We ran PET-MAD-S 1.6 (machine-learned potential) on Hf2CS (R-3m) and found that its C44 is 117.9 GPa, its Hill-averaged Poisson ratio is 0.217, its polycrystalline longitudinal sound velocity is 5.392 km s⁻¹, its isotropic aggregate VS is 3.243 km s⁻¹ and its Debye temperature from elastic constants is 432.8 K. When YPdP (F-43m) is calculated with DFT (PBEsol), the C44 is 40.52 GPa, the Hill-averaged Poisson ratio is 0.358, the polycrystalline longitudinal sound velocity is 5.041 km s⁻¹, the isotropic aggregate VS is 2.373 km s⁻¹ and the Debye temperature from elastic constants is 294.7 K.